Computed values

α-Al2O3 [R-3c], Ge on Al's site next to Hf on Al's site, charge +1, spin 1/2, about C3 symmetry, nucleus: Al with 6 O at 1.83 to 1.98 Å, 3.4 Å from the atom with the most spin, mean of 3 alike by DD-PBE0 on HSE06 geometries (remark: this charge is never the stable one) → ²⁷Al quadrupolar coupling constant 2.94 MHz, net unpaired spin inside the atomic Voronoi polyhedron 0.002 electrons
tetragonal SrTiO3, Cd_Ti defect, overall spin moment 0 μB when the defect charge is 0, 1 μB when it is -1 by DFT-HSE06 (remark: one charge is never the lowest (negative U); one vibration describes it poorly; depends on the cell's size; may include a distortion of the host itself; such values missed their lab check) → effective vibrational quantum ħΩ at charge 0 along the generalized coordinate Q between charge states 0 and -1 66 meV, effective vibrational quantum ħΩ at charge -1 along the generalized coordinate Q between charge states 0 and -1 33 meV
breaking of the Zr-O bond in a cluster model of ZrO2, Zr(OH)3-OZr(OH)3, on reaction with HF in the aqueous phase, explicit solvation +1 H₂O, etchant 1 mol·L⁻¹, initial binding of the incoming group at the metal by r2SCAN-D4/SMD//B3LYP-D4 (remark: this method missed its lab check; includes the metal's uptake of water; the metal may hold too few waters; forms with a further bridge, which can be much lower, were left out) → Gibbs free energy of the reactant complex relative to the separated reactants at 25 °C -22.9 kJ mol⁻¹, relative Gibbs energy of TS1 (Zr-F bond forming and H transfer, 25 °C, separated reactants taken as zero) -16.1 kJ mol⁻¹, relative free energy ΔG of IM1 at 25 °C (bond still intact, new ligand other than water at the metal centre, separated reactants taken as zero) -77.5 kJ mol⁻¹, relative free energy of the second transition structure (H transfer) at 25 °C, with the sum of the isolated reactants set to zero -31.7 kJ mol⁻¹, ΔG(IM2) relative to isolated reactants (bond unbroken, new metal-bound group other than H₂O, T = 25 °C) -69.8 kJ mol⁻¹, relative Gibbs energy of the post-reaction complex (25 °C, separated reactants as zero) -33.9 kJ mol⁻¹
clean (100) facet of the cubic polymorph of TaN (distorted structure), C atom (bonded to 3 H and Al, and to Ta of the surface) of intact adsorbed AlMe2(OiPr), adsorbed at an areal density of 0.65/nm² by PBEsol ΔSCF on r2SCAN+rVV10 geometries (remark: not checked against measurements; the thin slab distorts; the surface is metastable, as it has a lower form; the slab is probably too thin, so it may be 0.4 eV off) → core-level C 1s binding-energy shift (relative to C bonded to 3 H and Al in gaseous AlMe2(OiPr), 1.95 Å from its heavy neighbour, after adding the adsorbate-free surface's work function) -1.63 eV
RhAl [Pm-3m], free-standing 0.43 nm thick (111) film, 5 atomic layers, both faces Al-terminated by DFT-r2SCAN (remark: not checked against measurements) → excess energy with respect to bulk at 0 K with metallic aluminum as the reference for surplus atoms 0.669 eV/atom, excess energy per unit nominal surface area at 0 K with metallic aluminum as the reference for surplus atoms 1.75 J/m2
Pt(111)/amorphous SiO2/Pt(111) stack, Si atom (bonded to 4 O at 1.59 to 1.66 Å; 5.0 Å into the amorphous SiO2 from the electrode's outer plane) in a stack by LAK ΔSCF on r2SCAN geometries (remark: atoms' shifts narrowly missed their lab check; one small model of the interface; the stack has a lower, rebuilt form; the oxide's binding energies are probably too high) → Si 2p core-electron binding energy (CEBE) from the Fermi level, with one-line calibration to experiment 103.09 eV
perfect crystal of hcp Ru, strained along the (21-30) normal at 0 K, transverse cell clamped, shear-free, in the smallest cell so no slip can occur by RPBE (remark: not checked against measurements) → σ_ideal (peak normal tensile stress) 40.2 GPa
GaN, Mg_Ga–V_Ga center, overall spin moment 1 μB when the defect charge is +1, 0 μB when it is 0 by HSE06 + one-dimensional multiphonon theory (remark: other routes probably dominate; depends on where the coupling is taken; such values missed their lab check badly, and real capture can be far faster) → electron-capture cross section of the +1 charge state at 300 K, direct multiphonon process 1.1e-24 cm², electron-capture cross section of the +1 charge state at 450 K, direct multiphonon process 8.9e-24 cm², Cn (300 K, direct multiphonon capture, defect charge q = +1 before capture) 2.7e-17 cm³/s
gas-phase ion-pair formation e⁻ + ZnCl2(NHMe2) → ZnCl2⁻ + HNMe2⁺ + e⁻ by CCSD(T)//ωB97X-D3(BJ) (remark: not checked against measurements) → thermodynamic energy threshold E_thr at 0 K 8.44 eV
AbC AbC-stacked HfSSe/HfS2 heterobilayer with HfSSe on top, ordered Se-Hf-S from the bottom, anion positions in capital letters, lowest plane first, strained to remove the lattice mismatch by rev-vdW-DF2 (remark: not checked against measurements) → calculated bandgap energy 0.52 eV
B-decorated Σ7 twist boundary on (111) in face-centered cubic Cu, number of solute atoms per unit GB area = 0.86 nm⁻² by DFT-PBEsol (remark: the same calculation in r2SCAN missed its lab check) → segregation energy at the most stable site, relative to the most stable site in bulk Cu (negative = bound) -0.61 eV
vitreous TiSi2O6, one Xe atom by r2SCAN+rVV10 (remark: not checked against measurements; a learned potential made the glass; in some cells counted from a lower form of the glass) → median of ETS − E_min for diffusion over 5 cells (TS: highest point of the easiest path through the glass, min: lowest-energy site) 2.93 eV, median ZPE-corrected diffusion barrier over 5 cells, from the most stable site to the highest point of the easiest path through the amorphous network 2.94 eV
Ru2Al3 [I4/mmm], Bi migration by the vacancy mechanism, on Al's site, paired with a vacancy of Al by optB86b-vdW on r2SCAN geometries (remark: not checked against measurements; an upper bound; activation energies built on it missed their lab check) → barrier to migration parallel to the (001) plane 1.76 eV, upper bound on the migration barrier for three-dimensional diffusion 3.88 eV, maximum saddle-point energy of the dopant-moving jumps, with the lowest dopant–vacancy pair as zero 0.93 eV
RhCl(PF3)2 adsorbed on Rh(211) with a precoverage of 7.3 CO nm⁻², in-plane cell area 1.78 nm² by r2SCAN+rVV10//rev-vdW-DF2 (remark: the same calculation in rev-vdW-DF2 missed its lab check on clean surfaces; it may split as it lands; a bond is so stretched that an adsorbate may be little more than its pieces; an adsorbed state may be short-lived; the slab's lower magnetic state isn't used) → E_ads − E_ads(clean surface), positive if weaker 1.01 eV
GeAsSe [Pnna], interstitial Si by DD-RSH-CAM (remark: a lower state may be missing; the guest may have taken a host atom's site; this method missed its lab check) → (0/2-) level relative to the valence band maximum 1.80 eV, (0/2-) level's depth below the conduction band minimum 0.66 eV
Si(OH)3-NHSiH3 + H2O reaction in aqueous solution (Si–N cleavage, silicon nitride cluster model), +2 explicit H2O, pure H2O, associative, not the lowest path found by ωB97M-V/C-PCM//B3LYP-D4 (remark: this method missed its lab check; ωB97M-V's Si-N barriers are far below those from measured etch rates) → Gibbs free energy barrier at 25 °C (largest rise from the reactants or any preceding minimum) 107.2 kJ mol⁻¹
rutile GeO2 [P42/mnm, #136], Ga_Ge–Si_Ge center, charge 0, spin 1/2, about Cs symmetry, nucleus: Ge with 6 O at 1.87 to 1.92 Å, 4.27 Å from the atom with the most spin, mean of 2 alike by DFT-HSE06 (remark: the isotropic part lacks core polarization) → ⁷³Ge hyperfine principal value A1 (ordered by increasing magnitude) 1.63 MHz, principal HFCC A(⁷³Ge), intermediate in magnitude 1.93 MHz, principal ⁷³Ge HFCC of greatest magnitude 1.95 MHz
baddeleyite-type HfO2, Ba_Hf–V_O center, O site with Hf coordination number 3 and average bond distance 2.08 Å, supercell moment 1 μB for charge -1, 0 μB for charge -2 by HISS (remark: such values missed their lab check) → E_abs for electron photoemission to the conduction band from q = -2 (vertical) 1.75 eV
InGaZnO4 [P2/m], Mg on Zn's site next to N on O's site, with its cations ordered, on the O site with 2 Ga + 2 Zn neighbours at a mean 2.03 Å, net spin 1 μB at charge 0 and 0 μB at charge -1 by HISS (remark: the pair isn't bound at some charges) → generalized coordinate change ΔQ, charge states 0/-1 3.17 amu^½ Å, peak atomic displacement for the 0/-1 charge-state pair 0.21 Å
one chlorine atom on free-standing monolayer hexagonal BN with a Stone–Wales defect, deposited from above, landing site, relaxed defect's faces inequivalent (one called upper) by r2SCAN+rVV10 (remark: bonds of the sheet break open; new bonds form within the sheet; the atom heals the defect) → vertical height above the monolayer's mid-plane 2.57 Å, net Bader charge of chlorine -0.31 e, site-projected magnetic moment of Cl inside its PAW sphere 0.50 μB, nearest-neighbor distance from guest Cl to sheet N 2.55 Å, maximum displacement of the membrane atoms 1.05 Å, net spin moment 1 μB
O at the Σ5 (001) twist GB in fcc Al, solute coverage of one atom per 0.80 nm² by DFT-PBEsol (remark: the same calculation in r2SCAN missed its lab check) → lowest segregation energy, referenced to an interstitial site in bulk Al (negative values favour segregation) -0.15 eV
α-cristobalite SiO2(101) at a hydroxyl coverage of 4.9 nm⁻² (one OH per silanol Si), reaction Si-O-H* + InMe3 → Si-O-InMe2* + CH4 (next cycle's ligand exchange; following O-H* + SiCl4 → O-SiCl3* + HCl and then O-SiCl3* + H2O → O-SiCl2(OH)* + HCl and then O-SiCl2(OH)* + H2O → O-SiCl(OH)2* + HCl and then O-SiCl(OH)2* + H2O → O-Si(OH)3* + HCl; the grafted Si is bonded to one O of the surface), in-plane supercell area of 1.63 nm² by HSE06-D3(BJ)//r2SCAN+rVV10 with a ωB97M-V cluster correction (remark: r2SCAN+rVV10 missed its lab check on barriers) → barrier height ΔE‡ referenced to the adsorbed reactant state 0.80 eV, barrier height measured from the separated reactants -0.14 eV, reverse barrier from the adsorbed products 1.58 eV, overall energy barrier including desorption (largest rise from any state to a subsequent one) 0.80 eV
aqueous cleavage of the Ti-N bond of Ti(OOH)(OH)2-NHTi(OH)3 (a cluster model of titanium nitride in peroxide) by acid hydrolysis with H3O⁺, 3 additional explicit water molecules, 1 M etchant, hydrolysis by LC-ωPBE-D3(BJ)/SMD//B3LYP-D4 (remark: this method missed its lab check; includes the metal's uptake of water; the metal may hold too few waters; forms with a further bridge, which can be much lower, were left out) → Gibbs free energy of the reactant complex relative to the separated reactants at 25 °C -29.3 kJ mol⁻¹, transition-state Gibbs energy with respect to the separated reactants (Ti–N scission, 25 °C) 2.8 kJ mol⁻¹, relative Gibbs energy of the post-reaction complex (25 °C, separated reactants as zero) -100.6 kJ mol⁻¹
Si dangling bond (backed by three Si) with P in place of the Si near the interface of nitrided SiO2 on Si(001), 1.4 angstroms inside the silicon from interface 1 by DFT-r2SCAN (remark: one site in one model; not checked against measurements) → passivation reaction energy (negative if exothermic) exchanging atoms with black P and Si (Fermi level at mid-gap of Si) -1.44 eV